Simulation summary

Ti$_{3}$SiO$_{8}$ [C2/m, no. 12]
functional: GGA-PBEsol
volume per atom: 9.7 A^3/atom